First-principles data

- RhCl(CO)* → Rh(CO)* + Cl* on Rh(211): r2SCAN+rVV10//rev-vdW-DF2 (remark: the same calculation in rev-vdW-DF2 missed its lab check; the slab's lower magnetic state isn't used) forward activation barrier from the adsorbed reactant 0.26 eV
- the reaction CH3OH* → CH3* + OH* on Ru(0001): RPBE//rev-vdW-DF2 forward activation barrier from the adsorbed reactant 1.82 eV, apparent activation energy relative to the gas-phase reactant 1.70 eV